| Formula | Symmetry | System | Functional | δ(Ru) relative to metallic Ru [mm/s] | Ru quadrupole coupling constant [mm/s] | Ru-site Vzz [×10²¹ V/m²] | (Vxx − Vyy)/Vzz at the Ru site |
|---|---|---|---|---|---|---|---|
| K1 P2 Ru2 | I4/mmm, no. 139 | Mössbauer signal from 99Ru nuclei | r2SCAN | -0.40 | 0.58 | 7.47 | 0.00 |